Simulation summary

| Crystal | Case | Functional | Remark | Binding energy (positive if bound) relative to interstitial H 5.5 Å into the amorphous InGa3Zn2O8 (Fermi level at the VBM of amorphous InGa3Zn2O8) [eV] | Binding energy (positive if bound) relative to interstitial H 5.5 Å into the amorphous InGa3Zn2O8 (Fermi level at mid-gap of amorphous InGa3Zn2O8) [eV] | Binding energy (positive if bound) relative to interstitial H 5.5 Å into the amorphous InGa3Zn2O8 (Fermi level at the CBM of amorphous InGa3Zn2O8) [eV] |
|---|---|---|---|---|---|---|
| Si on Ga's site with added H near the interface of amorphous Al2O3 on amorphous InGa3Zn2O8 | 2.0 Å into the amorphous InGa3Zn2O8 from interface 1 | HSE06 hybrid DFT | one site in one model; the passivant doesn't stay bonded at the defect; its depth differs with its charge; not checked against measurements | -0.25 | -0.25 | -0.25 |